Computed values

clean (0001) surface of Co, reaction Cl* + H* → HCl (ligand's removal by adsorbed hydrogen; following HCl → Cl* + H*), 0.84 nm² slab cell / transition-state theory on RPBE//r2SCAN+rVV10 (remark: not checked against measurements; the products lie above the transition state) / common logarithm of the reaction rate constant over the barrier (s⁻¹) at T = 100 °C: -5.4 / common logarithm of the reaction rate constant over the barrier (s⁻¹) at T = 200 °C: -1.0 / common logarithm of the reaction rate constant over the barrier (s⁻¹) at T = 300 °C: 1.8 / common logarithm of the reaction rate constant over the barrier (s⁻¹) at T = 400 °C: 3.8
Ir(111) surface with a 1/4 ML (2×2) oxygen overlayer in fcc hollow sites, surface Ir atom (bonded to 9 Ir, and to C of the adsorbate; 1.1 Å below the adsorbate-free surface's top heavy atom) beside intact adsorbed CoCp(CO)2, 0.98 nm⁻² coverage / RPBE ΔSCF on r2SCAN+rVV10 geometries (remark: its lab check passed, but had no case like this; at best metastable, as a reacted form is lower; a bond of the surface opens) / Ir 4f7/2 binding energy shift relative to the substrate peak: 0.13 eV
adsorbate-free 4H-SiC(11-20), etch step SF6(g) → 4 F (each on 1 Si) + SF2 (on 1 C) (SF6 breaking its S-F bond), lateral cell area of 1.07 nm² / transition-state theory on rev-vdW-DF2//r2SCAN+rVV10 (remark: not checked against measurements; a spin crossing wasn't calculated) / log10 of the rate per vacant site in s⁻¹ for barrier crossing from the gas phase, 1 Torr and 250 °C: 4.3 / log10 of the rate per vacant site in s⁻¹ for barrier crossing from the gas phase, 1 Torr and 600 °C: 4.0
hydroxylated w-ZnO(0001) with a bridging OH coverage of 5.6 nm⁻², surface Zn atom (bonded to 4 O; 1.1 Å below the adsorbate-free surface's top heavy atom; one of 3 alike) beside reacted AlCl3 (split into AlCl2 (on O and Zn) and Cl (on Zn)), 0.92 nm⁻² coverage / r2SCAN ΔSCF on r2SCAN+rVV10 geometries (remark: its lab check passed, but had no case like this; the slab has an unscreened polarization field; the slab's own field lowers the top's lines by roughly 0.2 eV against the substrate's; other products may be lower) / Zn 2p3/2 binding energy shift relative to the substrate peak: 0.46 eV / Zn 2p3/2 core-level shift excluding final-state screening, relative to the same line of the substrate: 0.16 eV
Ge(111) with each top-layer Ge atom bearing one H, reaction Ge-H* + Ti(NMe2)4 → Ge-Ti(NMe2)3* + HNMe2 (ligand exchange on a hydrogen-ended surface), 1.25 nm² slab cell / HSE06-D3(BJ)//r2SCAN+rVV10 (remark: not checked against measurements) / E_rxn (separated products vs. separated reactants): -0.61 eV
GaN(10-10), with one NH2 on each top Ga and one H on each top N, recoil ejection of Ga(NH2) from the surface, kick along the outward normal to the group Ga(NH2) as a whole, which has 3 Ga-N bonds to the surface and whose Ga lies 2.47 Å below the highest atom, 0.99 nm² cell at 0 K, one trajectory after a recoil of 12.65 eV / r2SCAN molecular dynamics (remark: may be off, as the trajectory didn't conserve energy well) / strongest force attracting the Ga(NH2) species back towards the surface: 5.64 eV/Å / upward displacement of the Ga(NH2) at maximum restoring force: 1.03 Å / angle of departure from the surface normal as the recoiling Ga(NH2) comes clear: 53 ° / in-plane centre-of-mass kinetic energy of the Ga(NH2) group as it comes free: 0.55 eV / internal kinetic energy of Ga(NH2) at the moment of escape: 0.21 eV / kinetic energy of the substrate when the Ga(NH2) group clears the surface: 2.87 eV
an extra Mn atom in amorphous Si2N2O, charge 0, mean over cells / DD-PBE0 on r2SCAN geometries (remark: not checked against measurements; a learned potential made the glass; an electronic state is unsure; the guest binds to a flaw of the glass in some cells; the glass settles at the lowest site, which raises the barrier) / migration barrier over 10 Å from the lowest-energy site: 3.09 eV
SiO2 (amorphous, OH surface density 4.1/nm²), etch step (*O)SiF3 + HF(g) + MeOH(g) → *OH + CH3OH(g) + SiF4(g) (HF breaking the last Si-O back bond, with MeOH as the proton's relay; once the site has reacted with 2 HF), Si site with initial Si-F bond lengths of 1.56, 1.57 and 1.57 Å and Si-O of 1.60 Å, cleavage of the 1.60 Å bond, 1.45 nm² surface cell / HSE06-D3(BJ)//r2SCAN+rVV10 (remark: r2SCAN+rVV10 missed its lab check on barriers; a higher saddle may lie on the way; a lower path may exist; one patch of a glass that a learned potential made; one site of one small amorphous model; the saddle covers only a later part of the step; the saddle covers only part of the step; the surface is metastable, as it has a lower form) / back-reaction barrier from an intermediate: 0.57 eV
diffusion of subsurface B toward the Mo(111) surface, 1.9 B atoms/nm², from the lowest-energy site at a depth of 2.15–4.3 Å to the lowest-energy site within 2.15 Å below the surface / RPBE + harmonic transition-state theory on rescaled rev-vdW-DF2 geometries and vibrations (remark: not checked against measurements) / log₁₀ k (T = 200 °C, k in s⁻¹): -2.6 / log₁₀ k (T = 300 °C, k in s⁻¹): 0.1 / log₁₀ k (T = 400 °C, k in s⁻¹): 2.1
H/Si(110) at a coverage of one H on every top-layer Si atom, etch step (*Si)(*SiH)SiBr2 + Br2(g) → (*Si)SiBr3 + *SiHBr (Br2 breaking the Si-Si chain bond; once the site has reacted with 1 HBr), periodic slab with a lateral area of 1.25 nm² / r2SCAN+rVV10 (remark: a ligand bridges two atoms, which the equation doesn't show) / zero-point energy correction to the reaction energy relative to the separated reactants: 0.02 eV
surface reaction CH3CH_ads → CH3_ads + CH_ads at the Co/Si-terminated (110) surface of CoSi2 / r2SCAN+rVV10//rev-vdW-DF2 (remark: the same calculation in rev-vdW-DF2 missed its lab check) / ETS − EIS, with the adsorbed reactant as initial state: 2.18 eV
a Si dangling bond (backed by two Si and one O) with added F near the interface of SiO2 on Si0.75Ge0.25(001) strained to Si, 0.8 Å into the Si0.75Ge0.25 from interface 2 / DFT-r2SCAN (remark: one site in one model; shallow levels aren't counted; a lower structure may be missing) / stable charge state q for EF anywhere in the Si0.75Ge0.25 band gap: 0.00 e
one excess W atom in hydrogenated a-SiCN at 39 at.% H, EF = (E_VBM + E_CBM)/2 / HSE06 on r2SCAN geometries (remark: not checked against measurements; the glass is a bond-switching model; no lower charge was tried) / energetically favored charge state: 0.00 e
amorphous InGaO_x (In/Ga = 1/2), O atom (bonded to 2 In and 2 Ga at 1.88 to 2.61 Å), defect-free, melt-quenched sample 7 / r2SCAN with semicore states (remark: such values missed their lab check; a learned potential made the glass) / ¹⁷O C_Q: 3.93 MHz
Sb_2/InP(110) (clean surface), most stable flat-lying geometry / r2SCAN+rVV10 / shortest Sb-Sb bond length in the cluster: 2.79 Å / distance to the nearest surface P atom: 2.67 Å / Bader net charge on the supported cluster (positive = electron-deficient): 0.12 e / μ_spin(cluster), Hirshfeld: 0.0 Bohr magnetons / energy to detach the cluster from the support with its shape held frozen (positive if bound): 2.35 eV
interstitial Ir in amorphous BN with sp²-hybridized bonding, charge state 0, averaged over the lowest-energy site in each cell / DD-PBE0 on r2SCAN geometries (remark: not checked against measurements; the glass is a bond-switching model; the guest binds to a flaw of the glass in some cells; the glass settled further in some cells) / solution energy relative to a free Ir atom: -4.27 eV
bare rutile GeO2(110), ordered monolayer of the phosphonic acid C18H39O3P (R-PO(OH)2 → RPO3H* + H*, R = octadecyl, H* on a surface anion), 3.74 molecules per nm², 2 per cell / r2SCAN+rVV10 on rev-vdW-DF2 geometries (remark: not checked against measurements; sensitive to the slab's thickness; protons moved, so the layer isn't quite the equation's product) / grafting energy per molecule from the vapour onto the ungrafted surface (favourable when negative): -4.43 eV
amorphous GaZnO_x (Ga/Zn = 1/1), O atom (bonded to 2 Ga and 1 Zn; 3.75 Å from the defect) at an O vacancy (charge +2; the missing O was bonded to 1 Ga and 2 Zn; nearest metals Zn at 2.5 Å, Zn at 2.5 Å, Ga at 2.8 Å, Ga at 3.1 Å and Ga at 3.4 Å) / HSE06 on r2SCAN geometries (remark: such values missed their lab check; a learned potential made the glass; includes a lasting rearrangement of the glass) / ¹⁷O C_Q: 6.28 MHz
amorphous InZnO_x (In/Zn = 2/1), O atom (bonded to 2 In and 2 Zn at 1.89 to 2.18 Å), defect-free, melt-quenched sample 5 / r2SCAN with semicore states (remark: such values missed their lab check; a learned potential made the glass; the sign means little, as η is near 1) / ¹⁷O C_Q: 1.80 MHz
2H-tungsten disulphide, Nb dopant on a W site next to a Cl dopant on a S site, 2H polytype, at the measured lattice, charge 0, atom: Cl with 2 W at 2.47 Å, 1 Nb at 2.50 Å and 4 S at 3.14 to 3.17 Å, part of the defect / PBEsol ΔSCF on r2SCAN geometries (remark: such values missed their lab check, which had only other elements) / Cl 2p BE shift referenced to the chlorine-on-sulfur defect with charge +1: -0.63 eV
HfSiO4 (space group I41/amd), Sn on Hf's site, net spin 0 μB at charge 0 and 1 μB at charge -1 / HISS (remark: one charge is never the lowest (negative U); this method missed its lab check) / trap level Et − Ev (0/−): 6.00 eV / trap depth Ec − Et (0/−): 2.21 eV
Y_Mo+V_Se defect complex in free-standing 2H-MoSe2 single layer / dielectric-dependent range-separated hybrid r2SCAN (remark: such values missed their lab check) / trap level Et − Ev (−/2−): 2.06 eV / trap depth Ec − Et (−/2−): 0.38 eV / Fermi-level position of the -1/-2 charge-state transition, with the vacuum level as zero: -3.93 eV
diamond(100)-(2×1), with one H on each dimer atom, after adsorbing 7.9 O per nm², reaction O(g) → O(surface), 1.01 nm² cell / HSE06//r2SCAN+rVV10 (remark: r2SCAN+rVV10 missed its lab check on metals) / average reaction energy from zero to this coverage: -4.49 eV
indium at the coincidence-lattice interface of molybdenum (110) with the nitrogen-terminated (111) face of TiN, 1 solute per 0.98 nm², 14:13 surface unit cell match, twist angle 0.8°, TiN strain 0.2% and -2.7% / DFT-r2SCAN (remark: this method missed its lab check; an idealized interface, with no sites tried inside the TiN; the fracture surfaces are metastable) / Rice-Wang embrittlement energy per solute atom, signed negative for embrittlers and positive for cohesion enhancers, solute ending up on the Mo fracture surface: -2.19 eV / change in ideal work of separation per area, solute remaining on the Mo surface: -0.36 J/m^2